When KCoO2 (P6_3/mmc) is calculated with r2SCAN+rVV10, the field-gradient asymmetry (Vxx − Vyy)/Vzz at the K nucleus is 0.00 and the ³⁹K quadrupolar coupling constant is 12.30 MHz.
We ran r2SCAN+rVV10 on K2CeF6 (P-62m) and found that its field-gradient asymmetry (Vxx − Vyy)/Vzz at the K nucleus is 0.00 and its ³⁹K quadrupolar coupling constant is 3.59 MHz.